HfTiIr4Ga2 (space group Cmmm) / PET-OMat-S (machine-learned potential) / S-wave velocity of the polycrystalline material: 2.366 km/s / θ$_D$ from elastic constants: 318.3 K
(001) Ba$_2$HfS$_2$Se$_2$ surface (space group I4/mmm), film thickness 16.2 Å / PBEsol / ionisation energy: 4.71 eV
O$_6$ScSr$_2$Ta (space group C2/m), Mo$_{Ta}$, 1 out of 4 / DD-r²SCANH (remark: doubtful) / calculated max. energy gap near E$_F$: 2.816 eV
O$_5$Sc$_2$V (space group I-4), Sb$_{V}$ (4-fold site), 1 out of 5 / r2SCAN / cell parameter a: 7.790 Å / lattice constant c: 14.62 Å / mean dopant–neighbour distance over the 4 closest atoms: 1.888 Å / relative variation of the volume per atom: 0.913 %